DFT results

At the r2SCAN+rVV10 level, a neutral In atom on Ga's site in clean GaAs(001)-c(4×4)β, strained by −3.0% in its plane (1.20 nm² cell) (remark: this method missed its lab check) shows a layer-9-to-layer-3 segregation energy, counting atomic layers (negative means favourable) of -0.25 eV, a segregation energy from the ninth to the fifth atomic layer (negative if favourable) of -0.05 eV and a segregation energy from the ninth to the seventh atomic layer (negative if favourable) of -0.04 eV.